compound & space group & measured & method & remark & result \\
\hline
α-vanadium pentoxide & - & electronic permittivity = 4, refractive index = 2.42 & r2SCAN and r2SCAN+rVV10 & - & clamped-ion dielectric permittivity ε(∞) 5.26; ionic permittivity 12.9; refractive index n 2.29; birefringence Δn 0.508; electronic zero-frequency reflectivity R(0) 0.154; electronic contribution to the polarizability 12.1 Å³ per formula unit \\
Tutton's salt Tl$_2$Fe(SO$_4$)$_2$·6H$_2$O & - & refractive index = 1.5929 (Tutton's salt, at 589 nm, least principal value), size of the birefringence = 0.0233 (monoclinic Tutton's salt, single crystal, at 589 nm) & HSE & - & clamped-ion dielectric permittivity ε(∞) 2.54; refractive index n 1.59; birefringence Δn 0.022; electronic zero-frequency reflectivity R(0) 0.052; electronic contribution to the polarizability 27.7 Å³ per formula unit \\
BaAu2GeSe4 & I222 & - & r2SCAN and r2SCAN+rVV10 & - & clamped-ion dielectric permittivity ε(∞) 7.39; ionic permittivity 5.60; refractive index n 2.72; birefringence Δn 0.357; electronic zero-frequency reflectivity R(0) 0.213; electronic contribution to the polarizability 35.7 Å³ per formula unit \\
Ho$_2$Cu(SO$_4$)$_2$(TeO$_3$)$_2$ & P$\bar{1}$ & - & HSE & - & clamped-ion dielectric permittivity ε(∞) 3.32; refractive index n 1.82; birefringence Δn 0.116; electronic zero-frequency reflectivity R(0) 0.085; electronic contribution to the polarizability 28.8 Å³ per formula unit \\
EuIr$_4$In$_2$Ge$_4$ & I$\bar{4}$2m & - & HSE & - & clamped-ion dielectric permittivity ε(∞) 19.1; refractive index n 4.37; birefringence Δn 0.356; electronic zero-frequency reflectivity R(0) 0.394; electronic contribution to the polarizability 43.0 Å³ per formula unit \\
CdZn3Se4 & P-43m & - & HSE & - & clamped-ion dielectric permittivity ε(∞) 6.07; refractive index n 2.46; birefringence Δn 0.000; electronic zero-frequency reflectivity R(0) 0.179; electronic contribution to the polarizability 29.0 Å³ per formula unit \\
Ni(VO)$_2$(PO$_4$)$_2$ & P2$_1$/c & - & r2SCAN+U and HSE06 & - & clamped-ion dielectric permittivity ε(∞) 3.66; ionic permittivity 5.08; refractive index n 1.91; birefringence Δn 0.159; electronic zero-frequency reflectivity R(0) 0.098; electronic contribution to the polarizability 18.9 Å³ per formula unit \\
PbLa$_3$VO$_8$ & Cmcm & - & r²SCAN & - & clamped-ion dielectric permittivity ε(∞) 4.43; ionic permittivity 13.8; refractive index n 2.10; birefringence Δn 0.021; electronic zero-frequency reflectivity R(0) 0.127; electronic contribution to the polarizability 26.6 Å³ per formula unit \\
Ti3NbO8 & C2/m & - & r2SCAN+U and HSE06 & has imaginary modes & clamped-ion dielectric permittivity ε(∞) 6.41; refractive index n 2.53; birefringence Δn 0.473; electronic zero-frequency reflectivity R(0) 0.188; electronic contribution to the polarizability 20.1 Å³ per formula unit; maximum polar LO phonon wavenumber 824 1/cm \\
Cd$_2$ZnTe$_2$Se & Cmc2$_1$ & - & r2SCAN and r2SCAN+rVV10 & - & clamped-ion dielectric permittivity ε(∞) 7.15; ionic permittivity 3.07; refractive index n 2.67; birefringence Δn 0.028; electronic zero-frequency reflectivity R(0) 0.208; electronic contribution to the polarizability 29.0 Å³ per formula unit \\
Sr$_3$BN$_3$ & P4/mmm & - & HSE & - & clamped-ion dielectric permittivity ε(∞) 4.71; refractive index n 2.17; birefringence Δn 0.418; electronic zero-frequency reflectivity R(0) 0.136; electronic contribution to the polarizability 16.2 Å³ per formula unit \\
triplite-type Co$_2$(PO$_4$)F & - & - & HSE & - & clamped-ion dielectric permittivity ε(∞) 2.98; refractive index n 1.73; birefringence Δn 0.020; electronic zero-frequency reflectivity R(0) 0.071; electronic contribution to the polarizability 8.47 Å³ per formula unit \\